| compound | case | functional | remark | highest harmonic wavenumber of H [cm-1] | Bader charge of H [e] |
|---|---|---|---|---|---|
| O vacancy holding one H in amorphous In-Si oxide (In:Si = 14:1) | q = +1, H–Si = 1.55 Å, H–In = 2.04 Å, nearest O at 2.41 Å from H | r2SCAN meta-GGA | a learned potential made the glass; this method's wavenumbers just missed their lab check | 1884 | -0.72 |
| interstitial H in amorphous In-W oxide (In:W = 14:1) | charge -1, with H bonded to In at 1.74 Å, In at 2.16 Å, and 2.41 Å from the nearest O | r2SCAN meta-GGA | a learned potential made the glass; this method's wavenumbers just missed their lab check | 1678 | -0.38 |
| O vacancy holding one H in amorphous Sn-Zn oxide (Sn:Zn = 2:1) | charge state -1, H bonded to Sn (1.85 Å), closest O 2.48 Å away from H | r2SCAN meta-GGA | a learned potential made the glass; this method's wavenumbers just missed their lab check | 1459 | -0.50 |
| an O vacancy holding one H in amorphous Ga-Zn oxide (Ga:Zn = 2:1) | charge -1, with H bonded to Ga at 1.69 Å, Zn at 2.02 Å, Ga at 2.10 Å, and 2.43 Å from the nearest O | r2SCAN meta-GGA | a learned potential made the glass; this method's wavenumbers just missed their lab check | 1392 | -0.50 |
| H_i defect in amorphous In-Sn oxide, cation ratio In:Sn = 9:1 | charge: -1, H–In bonds: 1.77 Å and 2.04 Å, nearest O to H: 2.43 Å | r2SCAN meta-GGA | a learned potential made the glass; this method's wavenumbers just missed their lab check | 1736 | -0.44 |
| O-vacancy-bound H (one per vacancy) in a-In$_{2}$O$_{3}$ with 150 atoms per cell | charge: +1, H–In bonds: 1.89 Å and 2.09 Å, nearest O to H: 2.66 Å | r2SCAN meta-GGA | a learned potential made the glass; this method's wavenumbers just missed their lab check | 1382 | -0.49 |
| H in an interstitial position in amorphous In-Ga-Sn-Zn oxide (In:Ga:Sn:Zn = 2:1:1:2) | q = -1, H–Sn = 1.75 Å, H–In = 2.35 Å, nearest O at 2.59 Å from H | r2SCAN meta-GGA | a learned potential made the glass; this method's wavenumbers just missed their lab check | 1746 | -0.40 |
| interstitial hydrogen in amorphous indium tin zinc oxide (In:Sn:Zn = 3:1:2) | q = -1, H–Sn = 1.80 Å, H–In = 2.07 Å, nearest O at 2.47 Å from H | r2SCAN meta-GGA | a learned potential made the glass; this method's wavenumbers just missed their lab check | 1571 | -0.42 |
| V_O containing one H in amorphous In_1Ga_1Sn_1O_x | charge: +1, H–Ga bonds: 1.62 Å and 1.90 Å, nearest O to H: 2.69 Å | r2SCAN meta-GGA | a learned potential made the glass; this method's wavenumbers just missed their lab check | 1696 | -0.45 |
| O vacancy holding one H in amorphous In-Nb oxide (In:Nb = 5:1) | q = +1, H–In = 1.78 Å, H–Nb = 2.23 Å, nearest O at 2.58 Å from H | r2SCAN meta-GGA | a learned potential made the glass; this method's wavenumbers just missed their lab check | 1605 | -0.43 |
| interstitial hydrogen in amorphous indium tungsten zinc oxide (In:W:Zn = 3:1:2) | charge: -1, H–Zn bonds: 1.60 Å and 1.79 Å, nearest O to H: 2.42 Å | r2SCAN meta-GGA | a learned potential made the glass; this method's wavenumbers just missed their lab check | 1618 | -0.38 |
| O vacancy holding one H in amorphous In-Sc oxide (In:Sc = 5:1) | charge: -1, H–In bonds: 1.77 Å and 2.10 Å, nearest O to H: 2.56 Å | r2SCAN meta-GGA | a learned potential made the glass; this method's wavenumbers just missed their lab check | 1677 | -0.44 |